Calculated properties

* amorphous HfO2/amorphous SiO2 heterostructure, Hf atom (bonded to 5 O at 1.95 to 2.42 Å and 1 F at 2.17 Å; bonded to the added F; 0.7 Å into the amorphous HfO2 from the interface) at an O vacancy with added F (charge +1; 1.2 Å into the amorphous HfO2 from the interface) in a stack: HSE06 ΔSCF (remark: atoms' shifts narrowly missed their lab check; one small model of the interface; includes a wider rearrangement of the stack; the frozen core made Hf's shifts 21% too large in test molecules) core-level Hf 4f binding-energy shift (relative to the same atom without the defect) 0.56 eV
* monoclinic HfO2 [P21/c], C on O's site next to interstitial Li, charge +1, on the O site with 4 Hf at 2.14 to 2.25 Å, atom: Hf with 6 O at 2.05 to 2.28 Å, 1 C at 2.13 Å and 1 Li at 2.81 Å, 2.1 Å from the defect: PBEsol ΔSCF on r2SCAN geometries (remark: such values missed their lab check, which had only other elements; the frozen core may make Hf's shifts 10 to 20% too large) core-level Hf 4f binding-energy shift (relative to the perfect crystal) -0.54 eV
* W(110)/amorphous HfO2/W(110) with an excess of 6.2 O atoms nm⁻², Hf atom (bonded to 7 O at 2.04 to 2.50 Å; bonded to the added O; 3.2 Å into the amorphous HfO2 from the electrode's outer plane) at interstitial O (1.4 Å outside the electrode's outer plane) in a stack: r2SCAN ΔSCF (remark: atoms' shifts narrowly missed their lab check; one small model of the interface; the stack has a lower, rebuilt form; without the defect, a final state screened by an electron from the metal, up to 1 eV under the poorly screened one; a final state screened by an electron from the metal, up to 1 eV under the poorly screened one; the frozen core made Hf's shifts 21% too large in test molecules) core-level Hf 4f binding-energy shift (relative to the same atom without the defect) 0.31 eV
* amorphous HfO2/amorphous In2O3 heterostructure, Hf atom (bonded to 6 O at 2.00 to 2.20 Å; 3.0 Å from the defect's centre; 0.5 Å into the amorphous HfO2 from the interface) at an O vacancy with added N (charge +5; 0.4 Å into the amorphous In2O3 from the interface) in a stack: r2SCAN ΔSCF on HSE06 geometries (remark: atoms' shifts narrowly missed their lab check; one small model of the interface; includes a wider rearrangement of the stack; an unsure alignment; atoms move off their sites; the passivant doesn't stay bonded at the defect; a lower structure may be missing; the frozen core made Hf's shifts 21% too large in test molecules) core-level Hf 4f binding-energy shift (relative to the same atom without the defect) 0.18 eV
* orthorhombic Hf0.5Zr0.5O2 between W(001) electrodes with 6.0 more O per nm², Hf atom (bonded to 6 O at 2.02 to 2.71 Å and 1 N at 2.14 Å; bonded to the added N; 3.0 Å into the orthorhombic Hf0.5Zr0.5O2 from the electrode's outer plane that the polarization points away from) at N on O's site (1.3 Å outside the electrode's outer plane that the polarization points away from) in a stack: PBEsol ΔSCF on r2SCAN geometries (remark: atoms' shifts narrowly missed their lab check; one small model of the interface; the stack has a lower, rebuilt form; the shift's zero is unsure by a few tenths of an eV; the frozen core made Hf's shifts 21% too large in test molecules) core-level Hf 4f binding-energy shift (relative to the mean line 3 to 5.5 Å from the metal in the orthorhombic Hf0.5Zr0.5O2 without the defect) -0.39 eV, initial-state part of the Hf 4f shift (relative to the mean line 3 to 5.5 Å from the metal in the orthorhombic Hf0.5Zr0.5O2 without the defect) -0.27 eV, final-state (screening) part of the Hf 4f shift (relative to the mean line 3 to 5.5 Å from the metal in the orthorhombic Hf0.5Zr0.5O2 without the defect) -0.12 eV
* amorphous HfO2 on amorphous In3GaZn2O8, Hf atom (bonded to 6 O at 2.02 to 2.47 Å and 1 H at 2.33 Å; bonded to the added H; 4.5 Å into the amorphous HfO2 from the interface) at interstitial H (charge +1; 5.6 Å into the amorphous HfO2 from the interface) in a stack: PBEsol ΔSCF on HSE06 geometries (remark: atoms' shifts narrowly missed their lab check; one small model of the interface; the frozen core made Hf's shifts 21% too large in test molecules) core-level Hf 4f binding-energy shift (relative to the mean line inside the amorphous HfO2 without the defect) 0.54 eV, initial-state part of the Hf 4f shift (relative to the mean line inside the amorphous HfO2 without the defect) 0.55 eV, final-state (screening) part of the Hf 4f shift (relative to the mean line inside the amorphous HfO2 without the defect) -0.01 eV